DFT results

r2SCAN-D4//ωB97X-D3(BJ) gives the gas-phase dissociative ionization e⁻ + Me2SO → CH3SO⁺ + CH3 + 2 e⁻ (parent molecule: dimethyl sulfoxide) (remark: not checked against measurements) a thermodynamic threshold energy at 0 K of 11.11 eV.
PBE0-D3(BJ)//ωB97X-D3(BJ) predicts that the gas-phase dissociative ionization e⁻ + ZnCp → Zn + Cp⁺ + 2 e⁻ (remark: not checked against measurements) has a thermodynamic threshold energy at 0 K of 8.95 eV.
ωB97M-V//ωB97X-D3(BJ) gives the formation of the AlF₂⁺/Cl⁻ ion pair in electron collisions with free AlF₂Cl molecules (remark: not checked against measurements) a thermodynamic threshold energy at 0 K of 10.03 eV.
B2GP-PLYP-D3(BJ)//ωB97X-D3(BJ) gives dissociative electron ionisation of an isolated AlCl₂(SH) molecule giving neutral AlCl(SH), Cl⁺ and 2 outgoing electrons (remark: not checked against measurements) a thermodynamic threshold energy at 0 K of 17.79 eV.
B2GP-PLYP-D3(BJ)//ωB97X-D3(BJ) gives the gas-phase dissociative ionization e⁻ + ZrCpBr → ZrBr⁺ + Cp + 2 e⁻ (remark: not checked against measurements) a thermodynamic threshold energy at 0 K of 11.63 eV.
CCSD(T)//ωB97X-D3(BJ) predicts that the V⁺ + Cl⁻ ion-pair channel in gas-phase electron–VCl collisions (remark: not checked against measurements) has a thermodynamic threshold energy at 0 K of 7.48 eV.
B2GP-PLYP-D3(BJ)//ωB97X-D3(BJ) predicts that dissociative electron ionisation of an isolated SiHCl₂I molecule giving neutral SiHCl₂, I⁺ and 2 outgoing electrons (remark: not checked against measurements) has a thermodynamic threshold energy at 0 K of 13.39 eV.
PBE0-D3(BJ)//ωB97X-D3(BJ) predicts that the gas-phase ion-pair formation e⁻ + WO(NH2) → WO⁺ + NH2⁻ + e⁻ (remark: not checked against measurements) has a thermodynamic threshold energy at 0 K of 11.29 eV.
CCSD(T)//ωB97X-D3(BJ) gives the gas-phase dissociative ionization e⁻ + CFI → CF⁺ + I + 2 e⁻ a thermodynamic threshold energy at 0 K of 10.97 eV.
ωB97M-V//ωB97X-D3(BJ) predicts that the gas-phase dissociative electron attachment e⁻ + Ge(NHMe)4 → Ge(NHMe)3⁻ + NHMe (remark: not checked against measurements) has a thermodynamic threshold energy at 0 K of 1.76 eV.
ωB97M-V//ωB97X-D3(BJ) predicts that the gas-phase dissociative ionization e⁻ + GeH2I2 → GeHI2 + H⁺ + 2 e⁻ (remark: not checked against measurements) has a thermodynamic threshold energy at 0 K of 16.66 eV.
B2GP-PLYP-D3(BJ)//ωB97X-D3(BJ) predicts that the gas-phase dissociative electron attachment e⁻ + InMe2(OAc) → InMe(OAc) + CH3⁻ (remark: not checked against measurements) has a thermodynamic threshold energy at 0 K of 2.77 eV.
CCSD(T)//ωB97X-D3(BJ) gives the gas-phase dissociative ionization e⁻ + InMe2(NH2) → InMe2⁺ + NH2 + 2 e⁻ (remark: not checked against measurements) a thermodynamic threshold energy at 0 K of 9.17 eV.
ωB97M-V//ωB97X-D3(BJ) gives electron-impact cracking of MgClBr gas to MgCl⁺ + Br + 2e⁻ (remark: not checked against measurements) a thermodynamic threshold energy at 0 K of 11.73 eV.
ωB97M-V//ωB97X-D3(BJ) predicts that the gas-phase dissociative electron attachment e⁻ + SiHF2I → SiHFI⁻ + F (remark: not checked against measurements) has a thermodynamic threshold energy at 0 K of 4.20 eV.
PBE0-D3(BJ)//ωB97X-D3(BJ) predicts that ion-pair production in the gas phase (e + Mo(CO)₃(PH₃) → PH₃⁺ + Mo(CO)₃⁻ + e) (remark: not checked against measurements) has a thermodynamic threshold energy at 0 K of 9.78 eV.